IGZO in P2/m, #10, Li dopant on a Zn site complexed with a Si dopant on a Ga site (Li_Zn–Si_Ga), Ga and Zn ordered in rows, charge 0, C1 symmetry, local vibrational mode: the 2nd highest of 4
functional: DFT-r2SCAN
remark: its lab check passed, but had no case like this
²⁸Si→³⁰Si isotope shift of the harmonic frequency for the defect's Si atom: -11.0 1/cm
change in harmonic vibrational frequency on ¹⁸O labelling of one ¹⁶O lying 1.64 Å from the Si of the defect: -17.7 1/cm

reaction SiO* → O* + Si* on Si-terminated MnP-type RhSi(011) (axes b < a < c)
functional: RPBE//rev-vdW-DF2
forward activation barrier from the adsorbed reactant: 1.13 eV
apparent activation barrier, referenced to the gas-phase reactant: -1.29 eV